Calculated properties

Ru₃IrO₈ (ruthenium iridium oxide) in P2/m, No. 10 by LDA → mean density of states in a window of roughly ±0.4 eV centred on EF 0.555 states/eV per atom
AuGa in Pnma, Pt substituting for Au, 25% Pt by GGA-PBE → mean density of states in a window of roughly ±0.4 eV centred on EF 0.260 states/eV per atom
Pt2Si in P-62m, (10-10) surface, 16.9 Å film by GGA-PBEsol → mean density of states in a window of roughly ±0.2 eV centred on EF 0.235 states/eV per atom
HgReO₃ (mercury rhenium oxide) in Pm3̄m, No. 221, Ga(Re) center, 1 in 8 by r²SCAN → cell parameter a 3.907 Å, average bond length at the dopant site (6 nearest neighbors) 1.984 Å, atomic volume change ΔΩ/Ω0 -0.512 %
NaLaBiI (sodium lanthanum bismuth iodide) in P4/mmm, No. 123, neutral Vac(Bi) center, 32-atom cell by GGA-PBE → mean radial displacement of the defect's first coordination shell (positive outward) 0.006 Å, maximum host-atom displacement 0.100 Å
Na2 P1 S3(110) surface in C2/m, No. 12, 5.6 Å film by GGA-PBEsol → CBM depth below vacuum 2.08 eV
SiGe in Pmma by GGA-PBE → average volume per atom 22.1 Å³/atom
SrZn₄Cu intermetallic in Cmmm, No. 65 by GGA-PBEsol → ρ 6.607 g/cc, ⟨dNN⟩ 2.650 Å, cell parameter a 5.477 Å, unit-cell edge length b 9.126 Å, lattice constant c 4.150 Å, average distance from Cu to its 6 nearest neighbors 2.566 Å
Ba₅Si₃ (barium silicide) in P4/ncc, No. 130 by vdW-DF-C09 → mean density of states in a window of roughly ±0.4 eV centred on EF 0.591 states/eV per atom
fcc Zn, Sn(Zn) center, 1 in 27 by GGA-PBEsol → cell parameter a 3.890 Å, average bond length at the dopant site (12 nearest neighbors) 2.827 Å, atomic volume change ΔΩ/Ω0 3.891 %
CdZnSe2 in P3m1, (11-20) surface, 10.3 Å film by r²SCAN → surface energy γ 0.30 J m⁻²
Ge(111) surface, 19.7 Å film, hydrogen-capped by GGA-PBE → CBM depth below vacuum 3.75 eV